With the Boltzmann equation for a metal (r²SCAN, scaled by Ziman's formula, with PBEsol's spin-orbit correction), we obtain for ZrTaC2 (space group R-3m) a phonon-limited resistivity at 77 K by Ziman's formula in r2SCAN, with any correction for spin-orbit coupling of 1.94 μΩ cm.

Calculations on Rh₅Pt₂ (space group C2/m) (spin-orbit: if heavy) with the Boltzmann equation for a metal (r²SCAN, scaled by Ziman's formula, with PBEsol's spin-orbit correction) yield a phonon-limited resistivity at 77 K by Ziman's formula in r2SCAN, with any correction for spin-orbit coupling of 1.58 μΩ cm.

With the Boltzmann equation for a metal (r²SCAN, scaled by Ziman's formula, with PBEsol's spin-orbit correction), we obtain for AgSn₄Se₅ (space group I4/m) a phonon-limited resistivity at 77 K by Ziman's formula in r2SCAN, with any correction for spin-orbit coupling of 21.88 μΩ cm.

With the Boltzmann equation for a metal (r²SCAN, scaled by Ziman's formula, with PBEsol's spin-orbit correction), we obtain for anti-CdI2-type tantalum hemicarbide a phonon-limited resistivity at 77 K by Ziman's formula in r2SCAN, with any correction for spin-orbit coupling of 3.45 μΩ cm.

Calculations on Ta₄NbGe₃ (space group I4/mcm) (spin-orbit: if heavy) with the Boltzmann equation for a metal (r²SCAN, scaled by Ziman's formula, with PBEsol's spin-orbit correction) yield a phonon-limited resistivity at 77 K by Ziman's formula in r2SCAN, with any correction for spin-orbit coupling of 7.17 μΩ cm.

With the Boltzmann equation for a metal (r²SCAN, scaled by Ziman's formula, with PBEsol's spin-orbit correction), we obtain for BiCuSe (space group Pmn2₁) a phonon-limited resistivity at 77 K by Ziman's formula in r2SCAN, with any correction for spin-orbit coupling of 16.22 μΩ cm.

Calculations on NaHf₄N₅ (space group Immm) with the Boltzmann equation for a metal (r²SCAN, scaled by Ziman's formula, with PBEsol's spin-orbit correction) yield a phonon-limited resistivity at 77 K by Ziman's formula in r2SCAN, with any correction for spin-orbit coupling of 5.04 μΩ cm.

With the Boltzmann equation for a metal (r²SCAN, scaled by Ziman's formula, with PBEsol's spin-orbit correction), we obtain for Zr5Sn3N (space group P63/mcm) a phonon-limited resistivity at 77 K by Ziman's formula in r2SCAN, with any correction for spin-orbit coupling of 13.40 μΩ cm.

With the Boltzmann equation for a metal (r²SCAN, scaled by Ziman's formula, with PBEsol's spin-orbit correction), we obtain for BaHg (space group Pm-3m) a phonon-limited resistivity at 77 K by Ziman's formula in r2SCAN, with any correction for spin-orbit coupling of 6.49 μΩ cm.

Calculations on Ir₂NbAl (space group P4/mmm) with the Boltzmann equation for a metal (r²SCAN, scaled by Ziman's formula, with PBEsol's spin-orbit correction) yield a phonon-limited resistivity at 77 K by Ziman's formula in r2SCAN, with any correction for spin-orbit coupling of 1.94 μΩ cm.

Calculations on V₄W₃Al (space group Pmmm) with the Boltzmann equation for a metal (r²SCAN, scaled by Ziman's formula, with PBEsol's spin-orbit correction) yield a phonon-limited resistivity at 77 K by Ziman's formula in r2SCAN, with any correction for spin-orbit coupling of 3.54 μΩ cm.

With the Boltzmann equation for a metal (r²SCAN, scaled by Ziman's formula, with PBEsol's spin-orbit correction), we obtain for HfZr₄C₄ (space group I4/m) a phonon-limited resistivity at 77 K by Ziman's formula in r2SCAN, with any correction for spin-orbit coupling of 1.72 μΩ cm.

With the Boltzmann equation for a metal (r²SCAN, scaled by Ziman's formula, with PBEsol's spin-orbit correction), we obtain for ScPd₅Sb (space group P4/mmm) a phonon-limited resistivity at 77 K by Ziman's formula in r2SCAN, with any correction for spin-orbit coupling of 3.02 μΩ cm.

Calculations on HfZrNiP (space group P2₁/m) with the Boltzmann equation for a metal (r²SCAN, scaled by Ziman's formula, with PBEsol's spin-orbit correction) yield a phonon-limited resistivity at 77 K by Ziman's formula in r2SCAN, with any correction for spin-orbit coupling of 5.40 μΩ cm.

Calculations on TiTaN (space group P4/nmm) (spin-orbit: if heavy) with the Boltzmann equation for a metal (r²SCAN, scaled by Ziman's formula, with PBEsol's spin-orbit correction) yield a phonon-limited resistivity at 77 K by Ziman's formula in r2SCAN, with any correction for spin-orbit coupling of 4.77 μΩ cm.

With the Boltzmann equation for a metal (r²SCAN, scaled by Ziman's formula, with PBEsol's spin-orbit correction), we obtain for W₂AlSi₃ (space group P4mm) a phonon-limited resistivity at 77 K by Ziman's formula in r2SCAN, with any correction for spin-orbit coupling of 2.50 μΩ cm.

Calculations on Sn5Te6 (space group R-3m) with the Boltzmann equation for a metal (r²SCAN, scaled by Ziman's formula, with PBEsol's spin-orbit correction) yield a phonon-limited resistivity at 77 K by Ziman's formula in r2SCAN, with any correction for spin-orbit coupling of 25.37 μΩ cm.

Calculations on Sr2Pt3 (space group Cmce) with the Boltzmann equation for a metal (r²SCAN, scaled by Ziman's formula, with PBEsol's spin-orbit correction) yield a phonon-limited resistivity at 77 K by Ziman's formula in r2SCAN, with any correction for spin-orbit coupling of 5.10 μΩ cm.

Calculations on Lu₅Pb₃ (space group P6₃/mcm) with the Boltzmann equation for a metal (r²SCAN, scaled by Ziman's formula, with PBEsol's spin-orbit correction) yield a phonon-limited resistivity at 77 K by Ziman's formula in r2SCAN, with any correction for spin-orbit coupling of 21.20 μΩ cm.

Calculations on Ba₃Au₄Sn₄ (space group Immm) with the Boltzmann equation for a metal (r²SCAN, scaled by Ziman's formula, with PBEsol's spin-orbit correction) yield a phonon-limited resistivity at 77 K by Ziman's formula in r2SCAN, with any correction for spin-orbit coupling of 19.48 μΩ cm.

Calculations on Ti₃WC₄ (space group I4/mmm) with the Boltzmann equation for a metal (r²SCAN, scaled by Ziman's formula, with PBEsol's spin-orbit correction) yield a phonon-limited resistivity at 77 K by Ziman's formula in r2SCAN, with any correction for spin-orbit coupling of 3.76 μΩ cm.

Calculations on CaAcHg2 (space group Fm-3m) with the Boltzmann equation for a metal (r²SCAN, scaled by Ziman's formula, with PBEsol's spin-orbit correction) yield a phonon-limited resistivity at 77 K by Ziman's formula in r2SCAN, with any correction for spin-orbit coupling of 8.60 μΩ cm.

Calculations on Sc₄TaRu₅ (space group P4/mmm) with the Boltzmann equation for a metal (r²SCAN, scaled by Ziman's formula, with PBEsol's spin-orbit correction) yield a phonon-limited resistivity at 77 K by Ziman's formula in r2SCAN, with any correction for spin-orbit coupling of 1.03 μΩ cm.

Calculations on TiGeSb (space group P4/nmm) with the Boltzmann equation for a metal (r²SCAN, scaled by Ziman's formula, with PBEsol's spin-orbit correction) yield a phonon-limited resistivity at 77 K by Ziman's formula in r2SCAN, with any correction for spin-orbit coupling of 3.44 μΩ cm.

With the Boltzmann equation for a metal (r²SCAN, scaled by Ziman's formula, with PBEsol's spin-orbit correction), we obtain for RbAu₄In₆ (space group P-6m2) a phonon-limited resistivity at 77 K by Ziman's formula in r2SCAN, with any correction for spin-orbit coupling of 4.48 μΩ cm.

With the Boltzmann equation for a metal (r²SCAN, scaled by Ziman's formula, with PBEsol's spin-orbit correction), we obtain for HfCuSi₂ (space group P4/nmm) a phonon-limited resistivity at 77 K by Ziman's formula in r2SCAN, with any correction for spin-orbit coupling of 2.33 μΩ cm.

With the Boltzmann equation for a metal (r²SCAN, scaled by Ziman's formula, with PBEsol's spin-orbit correction), we obtain for Hf3Sn (space group I4/mmm) a phonon-limited resistivity at 77 K by Ziman's formula in r2SCAN, with any correction for spin-orbit coupling of 6.50 μΩ cm.

With the Boltzmann equation for a metal (r²SCAN, scaled by Ziman's formula, with PBEsol's spin-orbit correction), we obtain for Zr₂PtSi₂ (space group Immm) a phonon-limited resistivity at 77 K by Ziman's formula in r2SCAN, with any correction for spin-orbit coupling of 3.17 μΩ cm.

With the Boltzmann equation for a metal (r²SCAN, scaled by Ziman's formula, with PBEsol's spin-orbit correction), we obtain for Y₃HfAs₄ (space group Cmmm) a phonon-limited resistivity at 77 K by Ziman's formula in r2SCAN, with any correction for spin-orbit coupling of 3.06 μΩ cm.

Calculations on PtAg2 (space group P-3m1) with the Boltzmann equation for a metal (r²SCAN, scaled by Ziman's formula, with PBEsol's spin-orbit correction) yield a phonon-limited resistivity at 77 K by Ziman's formula in r2SCAN, with any correction for spin-orbit coupling of 0.83 μΩ cm.

With the Boltzmann equation for a metal (r²SCAN, scaled by Ziman's formula, with PBEsol's spin-orbit correction), we obtain for Hf4MoIr3 (space group I4/mmm) a phonon-limited resistivity at 77 K by Ziman's formula in r2SCAN, with any correction for spin-orbit coupling of 4.51 μΩ cm.

With the Boltzmann equation for a metal (r²SCAN, scaled by Ziman's formula, with PBEsol's spin-orbit correction), we obtain for Pt₃Cu₄Zn (space group Pmmm) (spin-orbit: if heavy) a phonon-limited resistivity at 77 K by Ziman's formula in r2SCAN, with any correction for spin-orbit coupling of 1.28 μΩ cm.